At the HSE06 with spin-orbit coupling where it matters, averaged at 300 K, over all directions level, Ag1 Al3 As2 S2 (space group P-4m2, #115) shows a mean hole mass in HSE06 of 0.83 mₑ.
According to HSE06 with spin-orbit coupling where it matters, averaged at 300 K, Al1 C1 N1 Si1 (space group Pca21, #29) (carriers: holes) has a mean hole mass in HSE06 of 0.97 mₑ.
According to HSE06 with spin-orbit coupling where it matters, averaged at 300 K, over all directions, Al2 As2 Te1 Zn1 (space group Pca21, #29) has a mean hole mass in HSE06 of 0.62 mₑ.
According to HSE06 with spin-orbit coupling where it matters, averaged at 300 K, over all directions, Be2 Mg1 S1 Se3 Zn1 (space group Pm, #6) has a mean hole mass in HSE06 of 0.54 mₑ.